compound, space group, system, method, remark, ΔE_sub [eV]
PtPdAuBi, F-43m, "Mg_Bi, on 1 of 8 sublattice sites", DFT-HSE06, -, -1.22
MgMoIr2, P4/mmm, "W_Mo, on 1 of 8 sublattice sites", DFT-PBEsol, -, -0.06
Zr6VSb2, P31m, "Pb_Sb, on 1 of 6 sublattice sites", DFT (LDA), doubtful: it includes the strain energy of another functional's geometry, 1.15
stannite-type Cu2ZnSnSe4, -, "Bi_Cu, on 1 of 10 sublattice sites", DFT (LDA), doubtful: it includes the strain energy of another functional's geometry, 1.81
chalcopyrite CdGeP2, I-42d, "N substituting for P, 1 in 16", MACE-MPA-0 (machine-learned potential), -, 0.70
Pt13Ag3, P-6m2, "Ir_Pt (next to 2 Ag and 10 Pt), on 1 of 26 sublattice sites", DFT-r2SCAN, -, 0.51
Cu4Ga3AlO8, P2/m, "Ag_Cu (site 1 of 2), on 1 of 8 sublattice sites", PET-OMat-S (machine-learned potential), -, 0.52
beta-W-type Nb3In, -, "Li_In, on 1 of 8 sublattice sites", DFT-HSE06, -, 1.92
HfFePtAl, F-43m, "Zn substituting for Al, 1 in 8", DFT-PBEsol, -, 0.81
InGa2Al3Sb6, Cm, "Si substituting for Ga (site 2 of 2), 1 in 6", PET-MAD-S 1.6+D3(BJ) (machine-learned potential), -, 0.91
Hg2ZnSe3, P3m1, "P_Se (next to 4 Hg), on 1 of 12 sublattice sites", r2SCAN+D3(BJ)-ATM, -, 1.21
IrAs3, Im-3, "Os_Ir, on 1 of 8 sublattice sites", r2SCAN+rVV10, -, 1.40
Y4AlS3, Cmmm, "In_Al, on 1 of 4 sublattice sites", DFT-r2SCAN, -, -0.16
BaMgAsF, P4/nmm, "Si_As, on 1 of 8 sublattice sites", DFT-PBEsol, -, 2.49
TaRh4Al5, P4/mmm, "Co_Al (site 1 of 3), on 1 of 20 sublattice sites", DFT-r2SCAN, -, 2.21
Mg2CuGaSe4, I-42m, "S_Se, on 1 of 20 sublattice sites", DFT-r2SCAN, -, -0.32